{"compound": "AgCuPdSn", "space_group": "Pm", "system": "+2.4% biaxial strain in the (100) plane", "method": "LAK", "DOS near EF (about ±0.2 eV) [states/eV per atom]": 0.335}
{"compound": "CuZr", "space_group": "Pm-3m", "system": "-0.8% uniaxial strain along [110]", "method": "DFT-r2SCAN", "DOS near EF (about ±0.2 eV) [states/eV per atom]": 1.336, "⟨vF⟩ [10⁵ m/s]": 3.043, "largest local spin magnetic moment μ_spin [μB]": 0.001}
{"compound": "La2PdNiSi4", "space_group": "Amm2", "method": "TPSS", "DOS near EF (about ±0.2 eV) [states/eV per atom]": 0.418}
{"compound": "Si6O", "space_group": "P-31m", "method": "LDA (VWN)", "DOS near EF (about ±0.2 eV) [states/eV per atom]": 0.352}
{"compound": "Rh6PbGe", "space_group": "P-6m2", "method": "optB88-vdW", "DOS near EF (about ±0.2 eV) [states/eV per atom]": 0.858}
{"compound": "Li2Br3", "space_group": "R-3c", "system": "on the lattice of Li2I3", "method": "DFT-r2SCAN", "DOS near EF (about ±0.2 eV) [states/eV per atom]": 1.375}
{"compound": "VNbS4", "system": "two-dimensional crystal, +4% biaxial strain in its plane", "method": "optB86b-vdW", "DOS near EF (about ±0.2 eV) [states/eV per atom]": 0.586, "spin polarization near EF [%]": -43.28, "largest local spin magnetic moment μ_spin [μB]": 0.877}
{"compound": "TaTeSe", "system": "two-dimensional crystal, +2.4% uniaxial strain in its plane, at right angles to a shortest lattice vector, other dimensions held", "method": "DFT-PBEsol", "DOS near EF (about ±0.2 eV) [states/eV per atom]": 0.882, "strain energy per atom [meV per atom]": 5.296, "uniaxial stress (tension positive) [N/m]": 2.206}
{"compound": "HfTiNb2Si4", "space_group": "Pm", "system": "+0.75% biaxial strain in the (100) plane", "method": "DFT-r2SCAN", "DOS near EF (about ±0.2 eV) [states/eV per atom]": 0.467, "strain energy per atom [meV per atom]": 1.722, "mean in-plane normal stress in the tension-positive convention [GPa]": 2.529}
{"compound": "CuSn4", "space_group": "Ccce", "system": "-1% uniaxial strain along [010]", "method": "PBE+SOC", "DOS near EF (about ±0.2 eV) [states/eV per atom]": 0.437}
{"compound": "ZrPt2NiSi4", "space_group": "Pm", "system": "+2.4% uniaxial strain along [001]", "method": "DFT-PBEsol", "DOS near EF (about ±0.2 eV) [states/eV per atom]": 0.554, "strain energy per atom [meV per atom]": 2.374, "longitudinal stress in uniaxial tension (+) or compression (−) [GPa]": 1.994}
{"compound": "B2 MgAu", "space_group": "Pm-3m", "system": "at 15 GPa", "method": "r²SCAN+D3(BJ)", "DOS near EF (about ±0.2 eV) [states/eV per atom]": 0.244, "⟨vF⟩ [10⁵ m/s]": 14.35}
{"compound": "alpha-ZrSi", "space_group": "Pnma", "method": "DFT-PBEsol", "DOS near EF (about ±0.2 eV) [states/eV per atom]": 0.256}
{"compound": "PbSiPAs", "space_group": "R3m", "system": "at 4 GPa", "method": "rev-vdW-DF2", "remark": "doubtful", "DOS near EF (about ±0.2 eV) [states/eV per atom]": 0.283}
{"compound": "Ge3Si2C3", "space_group": "P3m1", "method": "DFT-PBE", "DOS near EF (about ±0.2 eV) [states/eV per atom]": 0.139}
{"compound": "HfCoGe2Si2", "space_group": "C2", "system": "at 5 GPa", "method": "DFT-PBEsol", "DOS near EF (about ±0.2 eV) [states/eV per atom]": 0.577}
{"compound": "AgCuAl", "space_group": "P3m1", "system": "+2.4% uniaxial strain along [0001], other dimensions held", "method": "vdW-DF2", "DOS near EF (about ±0.2 eV) [states/eV per atom]": 0.298, "⟨vF⟩ [10⁵ m/s]": 9.755}
{"compound": "Hf3BC2", "space_group": "I4/mmm", "system": "at 16 GPa", "method": "rev-vdW-DF2", "DOS near EF (about ±0.2 eV) [states/eV per atom]": 0.258}
{"compound": "Ni5Zn2Al3", "space_group": "P4/mmm", "system": "+2% biaxial strain in the (100) plane", "method": "DFT-PBE", "DOS near EF (about ±0.2 eV) [states/eV per atom]": 0.491, "strain energy per atom [meV per atom]": 3.082, "mean in-plane normal stress in the tension-positive convention [GPa]": 2.567}
{"compound": "HfTi3Si4", "space_group": "Pm", "system": "+2% biaxial strain in the (001) plane", "method": "PW91", "DOS near EF (about ±0.2 eV) [states/eV per atom]": 0.317, "strain energy per atom [meV per atom]": 10.23, "mean in-plane normal stress in the tension-positive convention [GPa]": 5.049}
{"compound": "Os", "space_group": "P63/mmc", "system": "at 5 GPa", "method": "LAK", "DOS near EF (about ±0.2 eV) [states/eV per atom]": 0.552, "⟨vF⟩ [10⁵ m/s]": 8.271}
{"compound": "Fe2CoPt2Ru3", "space_group": "Pmm2", "system": "on the lattice of Fe2CoPt2Ni3", "method": "DFT-PBEsol", "remark": "doubtful", "DOS near EF (about ±0.2 eV) [states/eV per atom]": 1.173}
{"compound": "Nb2Se3S", "system": "sheet, +2.25% biaxial strain in its plane", "method": "GFN1-xTB (tight binding)", "DOS near EF (about ±0.2 eV) [states/eV per atom]": 1.421, "strain energy per atom [meV per atom]": 6.656, "average in-plane stress (tensile positive) [N/m]": 1.387}
{"compound": "Nb2Si3C5", "space_group": "R3m", "system": "-2% uniaxial strain along [0001]", "method": "DFT-PBEsol", "DOS near EF (about ±0.2 eV) [states/eV per atom]": 0.332, "strain energy per atom [meV per atom]": 4.836, "longitudinal stress in uniaxial tension (+) or compression (−) [GPa]": -6.496}